DFT results

At the r²SCAN+rVV10 level, a (311)-oriented surface of Sc2RuRh (space group Fm-3m) shows a WF of 3.56 eV.